LAK on r2SCAN geometries gives an O atom (bonded to 2 In and 2 Zn; 3.17 Å from the defect) at an O vacancy holding one H (charge -1; as H on metal; the missing O was bonded to 2 Ga and 1 Zn; nearest metals Ga at 1.4 Å, Ga at 1.4 Å, Zn at 1.9 Å, Ga at 3.8 Å and In at 3.8 Å) in reduced-density amorphous InGaZnO₄ (ρ = 5.24 g cm⁻³) (remark: such values missed their lab check; a learned potential made the glass; metals trap two of the electrons, and in HSE06 such forms are almost never as stable as charge +1) a ¹⁷O QCC (C_Q) of 2.24 MHz.